rev-vdW-DF2 predicts that Sb substituting for Sn (11-fold site) in LaRhSn5 in P4/mmm (1 in 20) (remark: doubtful: the cells may differ in a second way, such as a distortion that only some of them made, so their differences needn't come from the stated change) has a DOS within ~0.4 eV of EF of 0.451 states/eV per atom.
SCAN+rVV10 predicts that a (001)-oriented surface of Sc₂MoO₆ in P4₂/mnm (9.3 Å thin film) has an electron affinity (EA) of 2.66 eV.